At the DFT-LDA level, Ge2BiGaS5 (space group No. 156) (1.5 GPa) (remark: doubtful: the gap is so narrow that the bands may be crossed or inverted) shows a theoretical VBM–CBM gap of 0.04 eV.

According to DFT (PBEsol), V4S7Se (space group R3m) has a theoretical VBM–CBM gap of 0.00 eV.